{"formula": "Cr3MnB2", "sg": "Fdd2", "xc": "r2SCAN meta-GGA", "theoretical E_gap [eV]": 0.00}